Within r2SCAN, Sr3Rh2O7 (space group I4/mmm) is found to have an absorption of a small sphere in water (400 to 700 nm) of 19 μm²/μm³ and an absorption of a small sphere in water (700 to 1350 nm) of 15 μm²/μm³. Within r2SCAN, ordered HfAs0.5P0.5 (space group P63/mmc) is found to have a formation energy of -1.35 eV per atom. TlFe2Cl6 (space group C2) was studied in r2SCAN+U+rVV10, where its hole mass (along c) equals 6.3 m_e. LuPuO4 (space group P4/mmm) was studied in r2SCAN, where its energy above hull equals 0.0 meV/atom, its cohesive energy equals 6.61 eV/atom, its density equals 11 g/cm³ and its formation energy with spin-orbit coupling equals -3.499 eV/atom.